{"compound": "ScGe2SbS5", "system": "2D sheet, two layers, turned 180°, S over S", "method": "r²SCAN+SOC", "calculated E_gap [eV]": 0.0}
{"compound": "Al2SbAs", "space_group": "P-4m2", "system": "1 + 1 superlattice", "method": "GW (G0W0 from PBEsol)", "calculated E_gap [eV]": 1.2}
{"compound": "InTe", "system": "2D sheet, two layers, turned 180°, Te over In", "method": "r²SCAN", "EA [eV]": 4.0}
{"compound": "Ru2Co2Zn2SiGe", "space_group": "P-4m2", "system": "1 + 1 superlattice", "method": "GGA-PBEsol", "E_form [eV/atom]": -0.3}
{"compound": "Ni2GeSi", "space_group": "Pmm2", "method": "GGA-PBEsol", "remark": "doubtful: it includes the strain energy of another functional's geometry", "E_form [eV/atom]": -0.4}
{"compound": "GaTe", "system": "sheet, two layers, turned 180°, Te over Te", "method": "PET-OMat-S+D3(BJ) (machine-learned potential)", "binding energy per unit area between the two layers [J/m2]": 0.172}
{"compound": "TaSnS2", "space_group": "No. 194", "method": "GGA-PBE", "N(E) within ~0.4 eV of EF [states/eV per atom]": 0.287}
{"compound": "InSbSe2Te", "system": "2D sheet, two layers, parallel, Te over In", "method": "RPBE+D3", "remark": "doubtful", "valence band maximum below the vacuum level [eV]": 5.6}
{"compound": "CrFeN2", "space_group": "P3m1", "method": "BLYP", "net spin moment [μB per atom]": 0.4}
{"compound": "Nb6GaSb", "space_group": "No. 115", "system": "2 + 2 superlattice", "method": "GGA-PBEsol", "remark": "doubtful: it includes the strain energy of another functional's geometry", "E_form [eV/atom]": -0.2}
{"compound": "SnGe3S4", "space_group": "Pm", "method": "PET-OMat-S (machine-learned potential)", "E_form [eV/atom]": -0.3}
{"compound": "GaAlP2", "space_group": "P-4m2", "method": "PET-MAD-S 1.6 (machine-learned potential)", "volume per atom [Å3/atom]": 20}
{"compound": "AlGaPAs", "space_group": "No. 115", "system": "4 + 4 superlattice", "method": "GFN1-xTB (tight binding)", "volume per atom [Å3/atom]": 22}
{"compound": "Bi2Te2Se", "system": "sheet, two layers, turned 180°, Te over Te", "method": "revPBE+D3(BJ)", "EA [eV]": 4.3}
{"compound": "Heusler LiAg2Sn", "space_group": "No. 225", "method": "vdW-DF-C09", "calculated E_gap [eV]": 0.0}
{"compound": "CoNiSi4", "space_group": "No. 166", "method": "LDA", "remark": "doubtful: it includes the strain energy of another functional's geometry", "E_form [eV/atom]": -0.6}